First-principles data

We ran r2SCAN+rVV10 on hexagonal TiPtSi in No. 189 (remark: doubtful: it includes the strain energy of another functional's geometry) and found that its energy per atom referenced to the Pnma structure is 45.32 meV per atom.
We ran HISS on ScCo2Sn in Fm-3m (remark: doubtful) and found that its lowest optical phonon frequency at Γ (imaginary shown as negative) is 159.9 cm^-1.
When orthorhombic YMnNiGe2 in No. 22 is calculated with PET-OMat-S (machine-learned potential), the largest normal-mode wavenumber at the simulation cell's Brillouin-zone center is 275.7 cm^-1 and the mixing enthalpy with respect to I4/mmm YMn2Ge2 and I4/mmm YNi2Ge2 is 29.98 meV per atom.
When rhombohedral Cd2Sn2S3Se in No. 160 is calculated with GGA-PBEsol, the lowest optical phonon frequency at Γ (imaginary shown as negative) is 54.14 cm^-1.
When La2CN2O2 in P-3m1 is calculated with PBEsol+SOC, the theoretical VBM–CBM gap is 3.70 eV.
When rhombohedral TiZrSnSe6 in No. 146 is calculated with rVV10, the C44 is 8.34 GPa and the ν_H is 0.318.
We ran WC on rhombohedral Cd5S3Se2 in No. 166 and found that its volume per atom is 20.6 Å3/atom.
We ran MACE-MPA-0 (machine-learned potential) on cubic La2InCu in No. 225 and found that its shear modulus (VRH average) is 14.79 GPa, its Hill Young's modulus E_H is 40.28 GPa, its C11 is 60.77 GPa, its C12 is 42.32 GPa, its C44 is 20.30 GPa and its ν_H is 0.361.